Crystal, Case, Functional, Remark, Result
"freestanding ZrO₂ membrane with (111) faces and 5 cation layers, derived from the polar oIII polymorph (Pca2_1)", "polarization along c, HCl adsorbed on both sides, 3 per side per 46 Å² surface cell", PBEsol on r2SCAN+rVV10 geometries, not checked against measurements; includes the effect of the field from its faces' net charge; it may have no barrier to the lower form; only metastable, "slab energy in excess of the bulk crystal and free HCl at 0 K, divided by the total area of both surfaces -0.076 J m⁻²; total energy referenced to the bulk monoclinic (P21/c) crystal and isolated HCl molecules at T = 0 K 30.5 meV per cation; total-energy change on adsorption per HCl added to the pristine slab (negative if stabilizing) -1.302 eV"
unsupported (111) nanosheet comprising 2 cationic layers of m-HfO₂ (P21/c), "in-plane cell optimized, areas taken as A0 (as cut), no surface passivation", LDA on r2SCAN+rVV10 geometries, "not checked against measurements; the film left that phase as it relaxed, and what it became depends on the search", slab energy in excess of the bulk crystal divided by the total area of both surfaces 1.028 J m⁻²; E_rel (reference: bulk monoclinic P21/c) 779.8 meV per cation; abs(E_vac(top face) − E_vac(bottom face)) 0.00 eV